First-principles data

low-density non-crystalline InGaZnO4 (mass density 5.53 g/cm³), O atom (bonded to 2 In and 1 Ga; 3.07 Å from the defect) at an O vacancy holding one H (charge +1; as H on metal; the missing O was bonded to 2 In and 1 Ga; nearest metals In at 2.1 Å, In at 2.2 Å, Ga at 2.9 Å, Zn at 3.8 Å and Zn at 4.1 Å)
functional: r²SCAN
remark: not checked against measurements; a learned potential made the glass; without the cell's charged background, about 0.2 eV higher per unit of positive charge; with the core hole its sign may differ
O 1s BE shift (initial state only) vs. mean O BE of the defect-free film: -0.06 eV
ΔEB(O 1s, initial state) with respect to the same site in the defect-free cell: -0.15 eV